Compound, Symmetry, System, Theory, Remark, Result
In3AlSb3As, Pmmm, "Cd substituting for In (site 2 of 2), 16.7% Cd", PBEsol, -, electronic density of states near the Fermi level (within about 0.4 eV) 0.515 states/eV per atom
Hf2Ti3CN4, #166, -, PBEsol, -, electronic density of states near the Fermi level (within about 0.4 eV) 0.357 states/eV per atom
Ti, #225, "neutral H in an interstitial position, cell size N_atoms = 27", LDA, -, electronic density of states near the Fermi level (within about 0.4 eV) 1.567 states/eV per atom
tantalum selenide (TaSe4), #124, -, PW91, -, electronic density of states near the Fermi level (within about 0.4 eV) 0.270 states/eV per atom
tantalum molybdenum selenide (TaMoSe4), #187, "neutral Se vacancy defect (next to 3 Ta), cell size N_atoms = 24", LDA, doubtful, electronic density of states near the Fermi level (within about 0.4 eV) 0.347 states/eV per atom
titanium tantalum silicide (TiTaSi4), #12, -, r2SCAN, -, electronic density of states near the Fermi level (within about 0.4 eV) 0.373 states/eV per atom
hexagonal NiTe, -, "Co replacing Ni, 1-in-16 doping, with +0.5% equibiaxial strain parallel to (0001)", rev-vdW-DF2, -, electronic density of states near the Fermi level (within about 0.4 eV) 0.637 states/eV per atom
Li4BaNaSi2, Pmm2, "Ga substituting for Li (site 2 of 2), 25% Ga", r2SCAN, -, electronic density of states near the Fermi level (within about 0.4 eV) 0.248 states/eV per atom
Al2NP, #166, "S replacing P, substituted fraction x = 1/7", optB88-vdW, -, electronic density of states near the Fermi level (within about 0.4 eV) 0.182 states/eV per atom
titanium phosphide (Ti2P), #157, "Sb replacing P (site 2 of 2), substituted fraction x = 1/9", LAK, "doubtful: the average over energy may be far from the value at the Fermi level itself, and can even change the other way", electronic density of states near the Fermi level (within about 0.4 eV) 0.682 states/eV per atom
strontium lithium iron oxide (SrLiFeO3), #10, "F replacing O (site 4 of 4), 16.7% F substitution", SCAN, -, electronic density of states near the Fermi level (within about 0.4 eV) 0.187 states/eV per atom; electron spin polarization in an energy window around EF -95.81 %; net spin magnetization integrated over the cell 5 Bohr magnetons; maximum site-projected spin moment 2.301 Bohr magnetons
tin silicide (SnSi7), #156, "neutral Si vacancy defect (site 3 of 7), cell size N_atoms = 32", GFN1-xTB (tight binding), -, electronic density of states near the Fermi level (within about 0.4 eV) 0.240 states/eV per atom
lithium tantalum sulfide (LiTa2S4), -, 2D form, PBEsol, -, electronic density of states near the Fermi level (within about 0.4 eV) 0.357 states/eV per atom
Ga3AsSb2, P3m1, "Ge substituting for Ga (next to 4 Sb), 1 in 12", PBE, -, electronic density of states near the Fermi level (within about 0.4 eV) 0.126 states/eV per atom
Ge2SSe3, -, 2D form, PBEsol, -, electronic density of states near the Fermi level (within about 0.4 eV) 0.249 states/eV per atom
intermetallic RhPtPb4, #97, -, PBE, -, electronic density of states near the Fermi level (within about 0.4 eV) 0.588 states/eV per atom; Hill-averaged shear modulus GH 23.00 GPa; isotropic Young's modulus in the Voigt–Reuss–Hill (VRH) scheme 62.70 GPa; C11 117.5 GPa; C12 54.84 GPa; C13 55.12 GPa
L10 PdAu, -, -, r2SCAN, doubtful, electronic density of states near the Fermi level (within about 0.4 eV) 0.648 states/eV per atom
intermetallic GaAl7, #65, -, LDA, -, electronic density of states near the Fermi level (within about 0.4 eV) 0.393 states/eV per atom
niobium zirconium oxide (NbZr3O8), #25, "neutral O vacancy defect (site 3 of 6), cell size N_atoms = 24", r2SCAN, doubtful, electronic density of states near the Fermi level (within about 0.4 eV) 0.276 states/eV per atom
nickel phosphide (Ni2P), #189, -, LAK, -, electronic density of states near the Fermi level (within about 0.4 eV) 0.505 states/eV per atom
intermetallic Ru2Pt2NiAl5, #99, "neutral Ru vacancy defect (next to 8 Al, 1 Pt and 5 Ru), cell size N_atoms = 40", PBE, -, electronic density of states near the Fermi level (within about 0.4 eV) 0.384 states/eV per atom
Ni4ZnCdO8, I-4, -, PBE, -, electronic density of states near the Fermi level (within about 0.4 eV) 0.303 states/eV per atom; electron spin polarization in an energy window around EF 85.86 %; maximum site-projected spin moment 0.771 Bohr magnetons
tungsten molybdenum nitride (WMo7N8), #10, -, PBE, -, electronic density of states near the Fermi level (within about 0.4 eV) 0.410 states/eV per atom
intermetallic MnCoNi6, #123, "neutral N in an interstitial position, cell size N_atoms = 32", PBEsol, -, electronic density of states near the Fermi level (within about 0.4 eV) 1.166 states/eV per atom; electron spin polarization in an energy window around EF -45.46 %; net spin magnetization integrated over the cell 32.82 Bohr magnetons